DFT results

crystal & system & theory & result \\
\hline
isolated system of one neutral beryllium atom and one neutral tin atom & energetically lowest electronic state obtained & scalar-relativistic r2SCAN & energy gap between the two lowest electronic configurations found at 0.8 Å 0.26 eV; energy gap between the two lowest electronic configurations found at 0.9 Å 0.58 eV; energy gap between the two lowest electronic configurations found at 1 Å 0.72 eV; energy gap between the two lowest electronic configurations found at 1.1 Å 0.69 eV; energy gap between the two lowest electronic configurations found at 1.2 Å 0.70 eV; energy gap between the two lowest electronic configurations found at 1.3 Å 0.47 eV \\
an isolated pair of neutral Si and Te atoms & lowest electronic state found & scalar-relativistic r2SCAN & energy gap between the two lowest electronic configurations found at 0.4 Å 0.18 eV; energy gap between the two lowest electronic configurations found at 0.45 Å 0.41 eV; energy gap between the two lowest electronic configurations found at 0.5 Å 0.03 eV; energy gap between the two lowest electronic configurations found at 0.6 Å 0.75 eV; energy gap between the two lowest electronic configurations found at 0.8 Å 0.74 eV; energy gap between the two lowest electronic configurations found at 0.9 Å 0.82 eV \\
isolated system of one neutral sodium atom and one neutral cobalt atom & energetically lowest electronic state obtained & scalar-relativistic r2SCAN & energy gap between the two lowest electronic configurations found at 1.8 Å 0.37 eV; energy gap between the two lowest electronic configurations found at 2 Å 0.21 eV; energy gap between the two lowest electronic configurations found at 2.2 Å 0.12 eV \\
isolated system of one neutral niobium atom and one neutral palladium atom & energetically lowest electronic state obtained & scalar-relativistic r2SCAN & energy gap between the two lowest electronic configurations found at 1.5 Å 0.63 eV; energy gap between the two lowest electronic configurations found at 1.6 Å 0.66 eV; energy gap between the two lowest electronic configurations found at 1.8 Å 0.37 eV; energy gap between the two lowest electronic configurations found at 2 Å 0.17 eV; energy gap between the two lowest electronic configurations found at 2.2 Å 0.10 eV \\
isolated system of one neutral gallium atom and one neutral yttrium atom & energetically lowest electronic state obtained & scalar-relativistic r2SCAN & energy gap between the two lowest electronic configurations found at 0.4 Å 0.44 eV; energy gap between the two lowest electronic configurations found at 0.7 Å 0.79 eV; energy gap between the two lowest electronic configurations found at 0.8 Å 0.34 eV; energy gap between the two lowest electronic configurations found at 0.9 Å 0.01 eV; energy gap between the two lowest electronic configurations found at 1 Å 0.19 eV; energy gap between the two lowest electronic configurations found at 1.1 Å 0.50 eV \\
isolated system of one neutral sodium atom and one neutral tellurium atom & energetically lowest electronic state obtained & scalar-relativistic r2SCAN & energy gap between the two lowest electronic configurations found at 0.25 Å 0.22 eV; energy gap between the two lowest electronic configurations found at 0.3 Å 0.06 eV; energy gap between the two lowest electronic configurations found at 0.45 Å 0.31 eV; energy gap between the two lowest electronic configurations found at 0.5 Å 0.12 eV; energy gap between the two lowest electronic configurations found at 1.8 Å 0.71 eV; energy gap between the two lowest electronic configurations found at 2 Å 0.18 eV \\
isolated system of one neutral helium atom and one neutral copper atom & energetically lowest electronic state obtained & scalar-relativistic r2SCAN & energy gap between the two lowest electronic configurations found at 0.05 Å 0.40 eV; energy gap between the two lowest electronic configurations found at 0.07 Å 0.41 eV; energy gap between the two lowest electronic configurations found at 0.1 Å 0.37 eV; energy gap between the two lowest electronic configurations found at 0.125 Å 0.37 eV; energy gap between the two lowest electronic configurations found at 0.15 Å 0.40 eV; energy gap between the two lowest electronic configurations found at 0.2 Å 0.51 eV \\
isolated system of one neutral gallium atom and one neutral molybdenum atom & energetically lowest electronic state obtained & scalar-relativistic r2SCAN & energy gap between the two lowest electronic configurations found at 0.4 Å 0.47 eV; energy gap between the two lowest electronic configurations found at 0.45 Å 0.82 eV; energy gap between the two lowest electronic configurations found at 0.6 Å 0.85 eV; energy gap between the two lowest electronic configurations found at 0.7 Å 0.41 eV; energy gap between the two lowest electronic configurations found at 0.8 Å 0.26 eV; energy gap between the two lowest electronic configurations found at 0.9 Å 0.17 eV \\
isolated system of one neutral xenon atom and one neutral gold atom & energetically lowest electronic state obtained & scalar-relativistic r2SCAN & energy gap between the two lowest electronic configurations found at 0.4 Å 0.79 eV; energy gap between the two lowest electronic configurations found at 0.45 Å 0.13 eV; energy gap between the two lowest electronic configurations found at 0.5 Å 0.70 eV; energy gap between the two lowest electronic configurations found at 0.7 Å 0.75 eV; energy gap between the two lowest electronic configurations found at 0.8 Å 0.32 eV; energy gap between the two lowest electronic configurations found at 0.9 Å 0.37 eV \\
isolated system of one neutral phosphorus atom and one neutral titanium atom & energetically lowest electronic state obtained & scalar-relativistic r2SCAN & energy gap between the two lowest electronic configurations found at 0.5 Å 0.74 eV; energy gap between the two lowest electronic configurations found at 0.7 Å 0.27 eV; energy gap between the two lowest electronic configurations found at 0.8 Å 0.20 eV; energy gap between the two lowest electronic configurations found at 0.9 Å 0.26 eV; energy gap between the two lowest electronic configurations found at 1 Å 0.81 eV; energy gap between the two lowest electronic configurations found at 1.1 Å 0.18 eV \\
isolated system of one neutral helium atom and one neutral sulfur atom & energetically lowest electronic state obtained & scalar-relativistic r2SCAN & energy gap between the two lowest electronic configurations found at 2.6 Å 0.12 eV; energy gap between the two lowest electronic configurations found at 2.8 Å 0.07 eV \\
isolated system of one neutral strontium atom and one neutral cesium atom & energetically lowest electronic state obtained & scalar-relativistic r2SCAN & energy gap between the two lowest electronic configurations found at 0.35 Å 0.87 eV; energy gap between the two lowest electronic configurations found at 0.4 Å 0.22 eV; energy gap between the two lowest electronic configurations found at 0.6 Å 0.92 eV; energy gap between the two lowest electronic configurations found at 0.7 Å 0.95 eV; energy gap between the two lowest electronic configurations found at 1 Å 0.81 eV; energy gap between the two lowest electronic configurations found at 1.1 Å 0.62 eV \\